{"compound": "Ra₄SO₃", "space_group": "C2/m, monoclinic", "method": "HSE06", "average electron effective mass [m0]": 0.31}
{"compound": "NaGeAs", "space_group": "P3m1, trigonal", "method": "r2SCAN", "ρ [g/cc]": 4.023, "average distance from each atom to its closest neighbor [Å]": 2.690, "unit-cell edge length a [Å]": 3.772, "c-axis length [Å]": 5.711, "Na-site bond length averaged over the 6 nearest neighbours [Å]": 3.123}
{"compound": "CdHgZn2S4", "space_group": "Cm", "system": "at 2 GPa", "method": "LDA", "cell volume per atom [Å3/atom]": 21}
{"compound": "NiRhCo8", "space_group": "P4/m", "method": "SevenNet-0 (machine-learned potential)", "shear sound speed (polycrystalline) [km s⁻¹]": 2.560, "ΘD (elastic) [K]": 383.3}